Formula	Symmetry	Case	Theory	Remark	Result
Ta₂C	P-3m1, #164	In dissolved, element-rich limits at μ_i = μ_i(pure element) or where a vacancy formation energy reaches zero, other compounds neglected	RPBE on r2SCAN geometries	not checked against measurements	equilibrium activation energy of diffusion as an interstitial, from its most stable site (Ta-rich) 8.46 eV; equilibrium activation energy of diffusion as an interstitial, from its most stable site (C-rich) 9.45 eV
RuSi	Pm-3m, #221	Pt dissolved, element-rich limits at μ_i = μ_i(pure element) or where a vacancy formation energy reaches zero, other compounds neglected	PBEsol on r2SCAN geometries	not checked against measurements	equilibrium activation energy of diffusion as an interstitial, from its most stable site (Ru-rich) 7.55 eV; equilibrium activation energy of diffusion as an interstitial, from its most stable site (Si-rich) 8.47 eV